DFT results

* gaseous TaCl4(NiPr2), name: tetrachloro(diisopropylamido)tantalum: ωB97M-V//ωB97X-D3(BJ) (remark: the ion is at best metastable) positive-ion energy change on relaxing from the neutral's geometry -0.96 eV
* clean Ge(001)-(2×1) apart from the reaction site, reaction F* + H* → HF(g) (recombinative desorption) at facing atoms of two dimer rows (Ge-F and Ge-H), surface cell area 2.56 nm²: RPBE//r²SCAN+rVV10 (remark: r2SCAN+rVV10 missed its lab check on barriers) reaction barrier 1.52 eV, reverse reaction barrier relative to the adsorbed product state 0.88 eV
* GaP, complex of a missing Ga atom and Te substituting for P, charge -1, spin 1/2, about Cs symmetry, nucleus: P with 4 Ga at 2.36 to 2.38 Å, 3.79 Å from the atom with the most spin: HSE06 net spin within the atom's Voronoi cell 0.039 electrons, s-projected spin magnetization within the atom's PAW sphere 0.002 electrons, site-projected net spin of p character (PAW sphere) 0.023 electrons
* an intermediate of the gas-phase ligand exchange PtH(CH3)2Cp + AlH3 → PtH2(CH3)Cp + AlH2(CH3), singlet, with both the old and the new bonds: PW6B95-D3(BJ)//ωB97X-D3(BJ) (remark: not checked against measurements) H(298 K) − ΣH(free reactants, 298 K) -26.7 kJ mol⁻¹
* the reaction AlH3* → AlH2* + H* on Pt(111): RPBE//rev-vdW-DF2 transition-state energy relative to the adsorbed reactant 0.04 eV, ETS − E(gas-phase reactant) -2.68 eV
* surface reaction W(CH₃)₆(ads) + H(ads) → W(CH₃)₅(ads) + CH₄(ads) on W(110): rev-vdW-DF2 (remark: this method missed its lab check; the path may rise further; a lower path, on which other bonds change too, may exist; only an estimate, as no saddle converged; further bonds break past the saddle) activation barrier with respect to the separately adsorbed reactants 0.30 eV
* GaN, complex of Li at an interstitial site and In substituting for Ga, charge +1, atom: N with 1 Li at 1.89 Å, 3 Ga at 1.97 to 1.99 Å and 1 In at 2.12 Å, 1.9 Å from the defect: PBEsol ΔSCF on r²SCAN geometries (remark: such values missed their lab check) N 1s core-level binding energy shift from the defect-free crystal 0.39 eV
* non-crystalline In–Ga–Zn oxide with [In]:[Ga]:[Zn] = 1:1:2, O atom (bonded to 1 In and 3 Zn; 3.68 Å from the defect) at an O vacancy with one H 2.1 Å away (charge -1; as H on metal; the missing O was bonded to 2 Ga and 1 Zn; the metals nearest to the vacant site are Ga at 1.4 Å, Ga at 1.4 Å, Zn at 2.1 Å, In at 3.1 Å and Zn at 3.1 Å): r2SCAN (remark: not checked against measurements; a learned potential made the glass; metals trap two of the electrons, and in HSE06 such forms are almost never as stable as charge +1; without the cell's charged background, about 0.2 eV higher per unit of positive charge; with the core hole its sign may differ) initial-state O 1s core-level binding energy shift relative to the O average in the defect-free film 0.08 eV, initial-state ΔBE(O 1s) vs. the same atom without the defect 0.07 eV
* a regular C-C bond with added S near the interface of SiO2 on the polar faces of 4H-SiC (model 4), 1.1 Å into the 4H-SiC from interface 1, the Si face, (0001), of 4H-SiC against SiO2: r2SCAN (remark: one site in one model; one charge is only metastable; the same calculation in HSE06 missed its lab check) thermodynamic transition level ε(-1/-2) relative to the 4H-SiC valence band maximum 3.10 eV
* Ru(0001)-(2×2) with 0.25 ML of O in hcp sites, C atom (bonded to 2 H and 2 C) of intact adsorbed CpH, θ = 0.99 nm⁻²: RPBE ΔSCF on r²SCAN+rVV10 geometries (remark: its lab check passed, but had no case like this; a bond of the surface opens) C 1s BE (vs. EF, one-point calibration to experiment) 284.32 eV
* OH-terminated m-HfO₂(-111) (terminal OH: 2.3 nm⁻², bridging OH: 2.3 nm⁻²), surface Hf atom (bonded to 6 O, and to O of the adsorbate; 1.7 Å below the adsorbate-free surface's top heavy atom; one of 3 alike) beside intact adsorbed dicobalt hexacarbonyl tert-butylacetylene, θ = 0.76 nm⁻²: r²SCAN ΔSCF on r²SCAN+rVV10 geometries (remark: its lab check passed, but had no case like this; its calibration, in a metal, may not carry over; less sure, as electrons probably drifted into a level that the hole pulls down; less sure for a transition metal in a compound) EB(Hf 4f7/2) (adsorbate-free surface E_vac = 0, calibrated to one experimental line) 21.62 eV
* W2C [P-31m], interstitial F, most stable site, F next to 8 C and 6 W, F taken from HF with release of H2: r²SCAN+rVV10 on rescaled r²SCAN geometries (remark: not checked against measurements) solution energy E_sol excluding zero-point energy 2.65 eV, solution energy including r2SCAN zero-point energy 2.57 eV
* Ti3SiC2 [P63/mmc], Mo migration by the vacancy mechanism, on Si's site, paired with a vacancy of Si: RPBE on r²SCAN geometries (remark: the same calculation in r2SCAN missed its lab check; diffusion in real samples may be far faster) activation energy of diffusion with equilibrium vacancies, referenced to bulk Si 2.91 eV
* 2H-WS₂ (P63/mmc) with a substitutional I_S density of 3.7×10²⁰ cm⁻³ (1% of the S sublattice), bulk layered crystal, periodic neutral dopants, undoped r2SCAN+rVV10 lattice, site symmetry 3m: r²SCAN+rVV10 (remark: not checked against measurements) avg. NN bond length at the I atom 2.754 Å, displacement of the I atom from its ideal lattice site 0.43 Å, ⟨dNN⟩ of the replaced atom in the pure host 2.409 Å
* bare monoclinic ZrO2(-111), B atom (bonded to 3 F, and to O of the surface) of intact adsorbed BF3, coverage 0.75 per nm²: r²SCAN ΔSCF on r²SCAN+rVV10 geometries (remark: not checked against measurements) B 1s BE shift from B with 3 bonded F neighbors in BF₃ vapor -3.93 eV, B 1s binding-energy shift excluding final-state relaxation, relative to B coordinated to 3 F in gaseous BF₃ -1.30 eV, final-state component ΔE_final of the B 1s shift from B bonded to 3 F in BF₃ gas -2.63 eV
* α-quartz O₂Si, complex of Na at an interstitial site and Mg substituting for Si, charge 0, spin 1/2, about C1 symmetry, nucleus: O with 2 Si at 1.62 Å, 2.6 Å from the atom with the most spin: r²SCAN on HSE06 geometries ¹⁷O quadrupolar coupling constant CQ -4.92 MHz, net spin within the atom's Voronoi cell 0.042 electrons